Task: estimate the harmonic transition-state theory on r2SCAN+rVV10//rev-vdW-DF2 result for SiCl* + * → Cl* + Si* on Mo(110), with * a surface site (remark: the same calculation in rev-vdW-DF2 missed its lab check on barriers; the saddle is mainly another motion than the bond's breaking).
Answer: log10 of the forward rate constant in s⁻¹ at 200 °C 7.8, log10 of the forward rate constant in s⁻¹ at 300 °C 8.6, log10 of the forward rate constant in s⁻¹ at 400 °C 9.1 and base-10 logarithm of the per-site reverse rate constant in s⁻¹ at 300 °C and unit coverages 1.3

Q: What does harmonic transition-state theory on RPBE//rev-vdW-DF2 give for the reaction Ru(Me-amd)* + O* → Ru* + CH3NC(CH3)(O)NCH3* on Ru(10-15) (Me-amd: N,N'-dimethylacetamidinate) (remark: the saddle has no imaginary mode on a rigid slab; the saddle is only one stage's, and another may be higher; the barrier may be too low, as DFT didn't follow the whole path; DFT didn't follow the whole path)?
A: The log10(k_f/s⁻¹) at 200 °C, per site at unit coverages is -16.6, the log10(k_f/s⁻¹) at 300 °C, per site at unit coverages is -11.7, the log10(k_f/s⁻¹) at 400 °C, per site at unit coverages is -8.2 and the base-10 logarithm of the per-site reverse rate constant in s⁻¹ at 300 °C and unit coverages is 8.2.